Au6Pt2Mn (space group C2/m, no. 12) / r²SCAN / shortest Pt–Au bond length 2.80 Å / shortest Mn–Au bond length 2.81 Å / shortest Au–Au distance 2.84 Å
CaYCo (space group C2/m) / r²SCAN / atomic volume 27.4 Å³/atom
SnAgCu4 (space group F-43m, no. 216) / r²SCAN / electronic density of states at the Fermi level N(EF) 0.39 per eV per atom
LaRu2RhB2 (space group Cmmm) / r²SCAN / R(450 nm) 47 % / R(550 nm) 44 % / R(633 nm) 50 % / R(650 nm) 51 %